β-Si<sub>3</sub>N<sub>4</sub> (10-10) facet functionalized with NH<sub>2</sub> at 4.5/nm² and NH at 4.5/nm², Cl atom (bonded to B; accepting 2 H bonds from N; one of 3 alike) of intact adsorbed BCl3, 0.76 nm⁻² coverage; r2SCAN+rVV10; interatomic distance between bonded Cl and B atoms 1.87 Å; min. accepted H-bond length (H···A, donor N) 2.43 Å; vertical position with respect to the top non-H surface atom prior to adsorption 0.9 Å